{"compound": "Nb3Pd2", "space_group": "I4/mmm", "method": "DFT-HSE06", "remark": "doubtful: it includes the strain energy of another functional's geometry", "formation energy [eV atom⁻¹]": -0.31}
{"compound": "UPS", "space_group": "P4/nmm, tetragonal", "system": "(100) surface plane, 3.7 Å slab", "method": "DFT-r2SCAN", "N(E) within ~0.2 eV of EF [states/eV per atom]": 0.725, "spin polarisation in the vicinity of the Fermi level [%]": 92.56, "largest local spin magnetic moment μ_spin [μB]": 2.438}
{"compound": "InZn2Au2", "space_group": "P4/mbm, tetragonal", "system": "(100) surface plane, 7.8 Å slab", "method": "DFT-r2SCAN", "N(E) within ~0.2 eV of EF [states/eV per atom]": 0.333}
{"compound": "Rh3Mg2Si", "space_group": "Cmmm, orthorhombic", "system": "neutral Mg monovacancy (next to 6 Mg and 8 Rh), relative to the pure elements, supercell of 36 atoms", "method": "PET-OMAD-S (machine-learned potential)", "defect formation energy [eV]": 2.97}
{"compound": "AlNi4Y2Si3", "space_group": "P-4m2, tetragonal", "system": "neutral Al antisite on the Y site, relative to the pure elements, supercell of 30 atoms", "method": "DFT (LDA)", "remark": "doubtful: it includes the strain energy of another functional's geometry", "defect formation energy [eV]": 3.31}
{"compound": "Co4Cr", "space_group": "I4/m, tetragonal", "method": "MEAM (force field)", "Hill-averaged shear modulus GH [GPa]": 65.11, "Hill-averaged Young's modulus [GPa]": 175.6, "elastic tensor component C11 [GPa]": 270.4, "elastic tensor component C12 [GPa]": 158.3, "elastic tensor component C13 [GPa]": 154.3, "elastic tensor component C33 [GPa]": 264.0}
{"compound": "Ni2LiIO6", "space_group": "R3, rhombohedral", "method": "DFT-PBEsol", "calculated E_LUMO − E_HOMO [eV]": 0.160}
{"compound": "Rh5Pd", "space_group": "P4/mmm", "system": "(110) surface, 7.6 Å film", "method": "DFT (LDA)", "remark": "doubtful: it includes the strain energy of another functional's geometry", "surface energy per unit area [J/m²]": 2.89}
{"compound": "Ir2ZrSi", "space_group": "Cmcm, orthorhombic", "system": "(001) surface plane, 10.3 Å slab", "method": "DFT-PBEsol", "N(E) within ~0.2 eV of EF [states/eV per atom]": 0.643}
{"compound": "Ba2CaCdTi2Se8", "space_group": "Pm", "method": "v2-sregTM", "me* [mₑ]": 1.79}
{"compound": "BiCrS3", "space_group": "P-1", "system": "Pb substituting for Bi, 1 in 6", "method": "DFT (LDA)", "remark": "doubtful: it includes the strain energy of another functional's geometry", "substitutional energy [eV]": -0.28}
{"compound": "Sr2AsCl", "space_group": "R-3m, rhombohedral", "method": "r2SCAN+D3(BJ)+SOC", "calculated band gap [eV]": 1.62}